Computed values

hexagonal CsAs4O6I [P6/mmm] by r²SCAN → electronic dielectric permittivity εel (r2SCAN meta-GGA) 4.06
monoclinic ordered Rb0.5Li0.5F [C2/c] by r²SCAN → electronic dielectric permittivity εel (r2SCAN meta-GGA) 2.00
monoclinic Ca2SiO4 [P21/c] by r²SCAN → electronic dielectric permittivity εel (r2SCAN meta-GGA) 3.09
KSbF6 [R-3] by r²SCAN → electronic dielectric permittivity εel (r2SCAN meta-GGA) 2.01
α-MgCl2 [R-3m] by r²SCAN → electronic dielectric permittivity εel (r2SCAN meta-GGA) 2.76
rhombohedral RbLuSe2 [R-3m] by r²SCAN → electronic dielectric permittivity εel (r2SCAN meta-GGA) 5.03
CsLi2F3 [Cmc21] by r²SCAN → electronic dielectric permittivity εel (r2SCAN meta-GGA) 2.20
orthorhombic SrSbF5 [Pbcm] by r²SCAN → electronic dielectric permittivity εel (r2SCAN meta-GGA) 2.53